Simulation summary

* O vacancy with added NH near the a-HfO$_2$/a-SiO$_2$ interface, distance from interface 1 into the amorphous HfO$_2$: 1.2 Å: r²SCAN (remark: one site in one model; the passivant doesn't stay bonded at the defect; includes a wider rearrangement of the stack; an unsure charge correction; its depth differs with its charge; the same calculation in HSE06 missed its lab check) transition level above valence band of amorphous HfO2 (+6/+5) 0.83 eV, transition level above valence band of amorphous HfO2 (+5/0) 1.21 eV